DFT results

GAM gives FeS2I in C2/m a magnetization M of 0.00 Bohr magnetons per atom.

DFT-LDA predicts that AlBNAs in P3m1 has an electronic DOS in a window of about ±0.4 eV centered on the Fermi energy of 0.132 states/eV per atom.